* Fe$_3$NiAu$_4$ (P2/m, No. 10): EAM (force field) atomic volume 14.1 Å^3/atom
* ordered In$_{0.5}$Al$_{0.5}$Sb$_{0.5}$As$_{0.5}$ (P3m1, No. 156), (11$\bar{2}$0) surface, 6.6 Å film: vdW-DF-C09 (remark: doubtful: it includes the strain energy of another functional's geometry) specific surface energy 0.66 J m-2